C (space group Fd-3m), As on C's site next to Be on C's site, charge +1, atom: Be with 6 C at 1.64 to 1.95 Å and 1 As at 1.97 Å, part of the defect
functional: PBEsol ΔSCF on r2SCAN geometries
remark: such values missed their lab check, which had only other elements; one k-point can split like atoms by about 0.3 eV
core-level Be 1s binding-energy shift (relative to Be on C's site at charge -2): 7.63 eV

zinc-blende AlAs (space group F-43m), Be on Al's site next to Te on As's site, charge 0, atom: Be with 3 As at 2.27 Å and 1 Te at 2.54 Å, part of the defect
functional: HSE06 ΔSCF on r2SCAN geometries
remark: such values missed their lab check, which had only other elements; one k-point can split like atoms by about 0.3 eV
core-level Be 1s binding-energy shift (relative to Be on Al's site at charge -1): 0.58 eV

c-BAs, As_B–Be_B complex, charge +1, atom: Be with 4 As at 2.12 to 2.13 Å, part of the defect
functional: HSE06 ΔSCF on r2SCAN geometries
remark: such values missed their lab check, which had only other elements; one k-point can split like atoms by about 0.3 eV
core-level Be 1s binding-energy shift (relative to Be on B's site at charge -1): 0.93 eV